Computed values

1. Ir at the Σ17 (530)[001] symmetric tilt grain boundary in bcc Mo, one solute atom per 0.87 nm²: RPBE (remark: only its sign in r2SCAN was checked against measurements) free-surface minus interface segregation energy per solute atom (Rice-Wang, negative = embrittling), with the most stable site on either fracture surface 0.12 eV
2. InAs (F-43m) with 6.25% of the As atoms replaced by Cl (1.1×10²¹ cm⁻³), periodic array of neutral dopants, at the undoped r2SCAN+rVV10 lattice, site symmetry mm2, no spin-orbit coupling: DFT (r2SCAN) (remark: not checked against measurements; the host is distorted throughout the cell; one dopant per cell can't show mixed charge states) number of free carriers each dopant contributes to the host bands 0.00
3. α-cristobalite SiO2(101) with 4.9 single silanols per nm², Sb atom (in C4H9O2Sb; bonded to 2 O, and to O of the surface) of the adsorbed product of the step O-Sb(OEt)2* + H → O-Sb(OEt)(OCHMe)* + H2 (earlier: Sb(OEt)3 binds at O-H and loses OEt as EtOH), coverage 0.61 per nm²: PBEsol ΔSCF on r2SCAN+rVV10 geometries (remark: its lab check passed, but had no case like this; its calibration, in a metal, may not carry over; the product may have lower forms; less sure, as electrons probably drifted into a level that the hole pulls down) Sb 3d5/2 core ionization energy (relative to the vacuum level of the surface with no adsorbate, calibrated using one experimental peak) 535.97 eV
4. Si-Si bond cleavage in SiF3-Si(OH)3 (a cluster model of silicon) by HF2⁻ in aqueous solution, 3 further explicit waters, etchant at 1 mol/L, associative path: ωB97M-V/C-PCM//B3LYP-D4 (remark: this method missed its lab check; the change with temperature is unreliable) decadic logarithm of the Eyring–Polanyi rate per bond in s⁻¹ at 80 °C with etchant at 1 mol dm⁻³ 5.7
5. Aurivillius-phase SrBi2Ta2O9 (Cmc2_1), H interstitial defect (H_i): DD-RSH-CAM (remark: a lower state may be missing; a charge may not be stable; this method missed its lab check) (+1/-1) level's depth below the conduction band minimum 0.10 eV
6. rearranged hydroxyl-terminated (OH) hexagonal La2O3(0001) slab after HF adsorption at 6.7 molecules nm⁻², 1.20 nm² cell: HSE06//r2SCAN+rVV10 (remark: a rebuilt layer, which a real surface needn't reach) modification-induced vacuum level shift, measured against the potential deep inside the slab 1.34 eV
7. GaN(10-10) passivated by one OH on each outermost Ga and one H on each outermost N, with 2.0 HCl per nm² adsorbed, reaction HCl(g) → HCl(surface, split or whole), 0.99 nm² cell: RPBE//r2SCAN+rVV10 (remark: not checked against measurements) ΔE_r averaged over coverage from 0 to this value -0.59 eV, mean ΔE_rxn from 1.0 nm⁻² up to this coverage -0.02 eV
8. gas-phase formation of Rh(SiHCl2)Cl2 and HCl from RhCl3 and SiH2Cl2 by silylation: ωB97X-D3(BJ) length of the hydrogen–silicon bond that reacts in the second reactant 1.47 Å, Mayer's bond order for the reacting hydrogen-silicon bond in the second-listed reactant 0.94
9. Ru on a Ni site at the Σ5 (210)[001] symmetric tilt grain boundary of CaF2-type NiSi2, one solute atom per 1.30 nm²: DFT (r2SCAN) (remark: not checked against measurements; the cut leaves faces that lie above the crystal's plain ones) free-surface minus interface segregation energy per solute atom (Rice-Wang, negative = embrittling), with the most stable site on either fracture surface 0.76 eV, areal change in separation energy caused by the solute, for the most favorable site on either fracture surface 0.09 J/m², FS segregation energy of the solute from a substitutional site in bulk NiSi2, minimum-energy site on either fracture surface (negative = bound) 0.43 eV
10. uncovered (111) face of iridium, band of the antisymmetric deformation of CH3 bonded to Ir (mixed with the umbrella of CH3 bonded to N; antisymmetric deformation of CH3 bonded to Si; 2 modes per cell) at the reacting site after the step SiMe3* → SiMe2* + Me* (earlier: SiMe3(NMe2) dissociates at its bond to NMe2), 1.0 nm² cell: DFT (PBEsol) (remark: such values missed their lab check in r2SCAN+rVV10; the product may have lower forms) intensity-weighted ⟨ν̃_harm⟩ 1364 cm⁻¹
11. Mn in place of Mo at the CSL interface of tetragonal MoSi2(110) with β-Si3N4(0001), one solute atom per 0.53 nm², matched at 3:1 surface cells, rotated by 29.9°, Si3N4 strained by 3.1% and 2.8%: RPBE (remark: the same calculation in r2SCAN missed its lab check; an idealized interface, with no sites tried inside the Si3N4; the fracture surfaces are metastable; includes a transfer of charge that parted faces wouldn't have) Rice-Wang change in cleavage work per impurity atom (negative when embrittling), impurity left on the Si3N4 side of the cleaved interface 1.96 eV
12. Si1 Ta2 (I4/mcm), freestanding 0.72 nm (100) film, 7 atomic layers, both faces Si-terminated, 300 K, current along [010]: DFT (r2SCAN) (remark: not checked against measurements) ballistic conductance per unit width G/W 4.45 G₀/nm, Sharvin conductance per unit area 0.479 ×10¹⁵ S/m², (G_bal/A)/(G_bal/A)_bulk 1.16, fraction of bulk conductivity at the same constant scattering time 1.09
13. Hf1 O4 Zr1 (Pc), W-Si pair (W_Hf–Si_Hf), polar orthorhombic phase, Hf and Zr in alternate (001) planes, charge +1, spin 1/2, about C1 symmetry: r2SCAN on HSE06 geometries integrated spin density summed over all Hf sites 0.01 electrons, integrated spin density summed over all O sites 0.21 electrons, integrated spin density summed over all Si sites 0.00 electrons, integrated spin density summed over all W sites 0.73 electrons, integrated spin density summed over all Zr sites 0.05 electrons
14. 3C-SiC (F-43m), antisite Si on the C sublattice (Si_C), 3C polytype, charge +1, spin 1/2, about Cs symmetry, nucleus: C with 4 Si at 1.88 to 1.90 Å, 3.1 Å from the atom with the most spin, mean of 2 alike: r2SCAN on HSE06 geometries Voronoi spin population of the atom 0.049 electrons
15. amorphous In-Zn oxide (In:Zn = 1:3), O atom (bonded to 1 In and 2 Zn; 3.90 Å from the defect) at interstitial H (charge -1; as a hydroxyl; nearest metals Zn at 2.4 Å, Zn at 2.4 Å, Zn at 2.7 Å, Zn at 2.8 Å and Zn at 2.9 Å): HSE06 on r2SCAN geometries (remark: such values missed their lab check; a learned potential made the glass; it may ionize in a larger cell; metals trap two of the electrons, and in HSE06 such forms are almost never as stable as charge +1; includes a lasting rearrangement of the glass) ¹⁷O quadrupolar coupling constant C_Q 4.69 MHz
16. bare Ta(110), reaction SiH2Cl* → SiH2* + Cl* (further dissociation; following SiH2Cl2 → SiH2Cl* + Cl*; the grafted Si is bonded to three Ta of the surface), 1.23 nm² cell: RPBE//r2SCAN+rVV10 (remark: not checked against measurements; its electronic state is in doubt) E_a 0.51 eV
17. the reaction SiH2I2* → SiHI2* + H* on Ni/Si-terminated NiSi(111) precovered with 2.6 PF3 per nm², 1.16 nm² cell: harmonic transition-state theory on r2SCAN+rVV10//rev-vdW-DF2 (remark: the same calculation in rev-vdW-DF2 missed its lab check on clean surfaces' barriers; it may split as it lands; the barrier may be too high, as the path starts above the reactants' lowest state; the layer rearranges into a higher form than its reference, and a lower one may exist) base-10 logarithm of the forward reaction rate constant in s⁻¹ at 200 °C 6.5, base-10 logarithm of the forward reaction rate constant in s⁻¹ at 300 °C 7.4, base-10 logarithm of the forward reaction rate constant in s⁻¹ at 400 °C 8.1
18. hydroxylated (-111) face of monoclinic-phase HfO2 bearing 2.3 terminal and 2.3 bridging OH groups per square nanometer, C atom (bonded to 3 H and Si; C-Si 1.87 Å) of intact adsorbed SiMe2Cl2, coverage 0.76 per nm²: PBEsol ΔSCF on r2SCAN+rVV10 geometries (remark: its lab check passed, but had no case like this; partly dissociated, with a bond stretched by over 18%; at best metastable, as a reacted form is lower) C 1s core ionization energy (relative to the vacuum level of the surface with no adsorbate, calibrated using one experimental peak) 289.30 eV
19. reaction Hf(NH2)Cp2Cl2* → HfCp2(NH)Cl2* + H* on Hf/N-terminated HfN(100): rev-vdW-DF2 d(N–H) at the transition state for the bond being cleaved 1.37 Å, ν‡ (magnitude of the imaginary frequency, fixed slab) 1405 cm⁻¹, net QTAIM charge on the adsorbate in the transition state -1.85 e, zero-point energy correction to the forward activation energy -0.13 eV
20. rhombohedral LaAlO3 (R-3c), F on O's site next to a vacancy of Al, charge -2: DFT (r2SCAN) average partial charge from Bader analysis of 2 oxygen atoms 3.3 Å away from the defect center -1.56 e, average partial charge from Bader analysis of 2 oxygen atoms 3.4 Å away from the defect center -1.56 e, Bader partial charge q on one lanthanum atom lying 3.7 Å from the defect center 2.14 e, Bader partial charge q on one aluminum atom lying 3.9 Å from the defect center 2.51 e, Bader partial charge q on one aluminum atom lying 4.0 Å from the defect center 2.51 e, Bader partial charge q on one aluminum atom lying 4.8 Å from the defect center 2.51 e
21. the gas-phase dissociative ionization e⁻ + S(OH)(OtBu) → S(OH)⁺ + OtBu + 2 e⁻: ωB97M-V//ωB97X-D3(BJ) (remark: not checked against measurements) 0 K thermochemical threshold energy 12.26 eV
22. tausonite (SrTiO3), substitutional Pd impurity at the Ti site (Pd_Ti): hybrid DFT (HSE06) (remark: this charge state isn't settled) minimum Pd–O interatomic distance in charge state 0 1.97 Å, Pd off-site displacement, q = 0 0.00 Å, minimum Pd–O interatomic distance in charge state -1 1.99 Å, Pd off-site displacement, q = -1 0.00 Å, minimum Pd–O interatomic distance in charge state -2 2.11 Å, Pd off-site displacement, q = -2 0.00 Å
23. (0001)-oriented α-Al2O3 with a hydroxylated surface (15.3 bridging OH sites/nm²), band of the O-H stretch of hydrogen-bonded OH bonded to two Al (the highest in wavenumber of 4 such; one mode per cell) at the reacting site after the step O-H* + (O)2HfCl2* → (O)3HfCl* + HCl (earlier: HfCl4 binds at O-H and loses Cl as HCl, then the grafted group loses Cl as HCl to another O-H), 1.4 nm² cell: rev-vdW-DF2 (remark: the product may have lower forms) average length of the stretching bonds 0.969 Å
24. reaction HBr* → Br* + H* on Al-terminated γ-TiAl(110) precovered with 7.3 Br per nm², 1.37 nm² cell: rev-vdW-DF2 (remark: the layer has a lower arrangement that the search missed; the surface itself rearranges; the layer rearranges into a lower form than its reference; may include a further rebuilding of the surface; a lower path, on which other bonds change too, may exist) d(Br–H) at the transition state for the bond being cleaved 1.67 Å, ν‡ (magnitude of the imaginary frequency, fixed slab) 543 cm⁻¹, net QTAIM charge on the adsorbate in the transition state -0.44 e, zero-point energy correction to the forward activation energy -0.10 eV